{"compound": "exit-channel complex of the gas-phase SnCl2 + Ga(CH3)3 → Sn(CH3)Cl + Ga(CH3)2Cl ligand exchange", "system": "multiplicity: singlet", "method": "ωB97X-D3(BJ)", "d(Sn–Cl) for the bond broken by the reaction [Å]": 2.59, "Mayer bond order (MBO) of the Sn–Cl bond cleaved during the reaction": 0.53, "d(Ga–C) for the bond broken by the reaction [Å]": 4.12, "Mayer bond order (MBO) of the Ga–C bond cleaved during the reaction": 0.00, "distance between the Sn and C atoms that become bonded in the reaction [Å]": 2.16, "Mayer bond order for the tin–carbon bond established in the course of the reaction": 1.06}
{"compound": "the transition state of the gas-phase protolysis SnCl4 + PH3 → Sn(PH2)Cl3 + HCl", "system": "singlet path", "method": "ωB97X-D3(BJ)", "Sn-Cl distance (breaking bond) [Å]": 2.75, "Mayer bond order of the scissile tin–chlorine bond": 0.46, "H-P distance (breaking bond) [Å]": 1.60, "Mayer bond order of the scissile hydrogen–phosphorus bond": 0.57, "r_Sn–P (forming bond) [Å]": 2.49, "Mayer bond order of the incipient Sn···P bond": 0.80}